Sn2KAsBr2 (P-6m2, #187), under +2.4% shear between [0001] and [11-20]
functional: PBE
E_strained − E_unstrained: 0.948 meV atom⁻¹
shear stress τ: 0.395 GPa

TiVGe4 (F222), -2.4% biaxial strain in the (001) plane, other dimensions held
functional: LDA
remark: doubtful
E_strained − E_unstrained: 15.72 meV atom⁻¹

Ni2PAsS2 (P2_1, #4), -1% isotropic strain within the (001) plane
functional: PET-OMat-S (machine-learned potential)
E_strained − E_unstrained: 2.082 meV atom⁻¹
mean biaxial stress (tension positive): -2.242 GPa

SnHfO4 (Cmmm, #65), uniaxially strained by -1.2% along [100]
functional: optB88-vdW
E_strained − E_unstrained: 1.836 meV atom⁻¹
axial stress under uniaxial loading (tensile positive): -3.914 GPa

VNbTa2O10 (Pm, #6), uniaxially strained by +2% along [100]
functional: r2SCAN
E_strained − E_unstrained: 3.082 meV atom⁻¹
axial stress under uniaxial loading (tensile positive): 3.742 GPa

cristobalite-like BPO4, uniaxially strained by -1.5% along [110]
functional: PBE
E_strained − E_unstrained: 1.031 meV atom⁻¹
axial stress under uniaxial loading (tensile positive): -1.471 GPa

GeTi3O8 (P312), -4.5% uniaxial strain along [0001]
functional: r2SCAN
E_strained − E_unstrained: 10.52 meV atom⁻¹
axial stress under uniaxial loading (tensile positive): -3.143 GPa

CuIn4 (I4/mmm), +3% uniaxial strain along [001]
functional: PET-MAD-S 1.6 (machine-learned potential)
remark: doubtful: it relaxed to a cell whose proportions differ from the given one's by over 8%
E_strained − E_unstrained: 1.408 meV atom⁻¹
axial stress under uniaxial loading (tensile positive): 0.744 GPa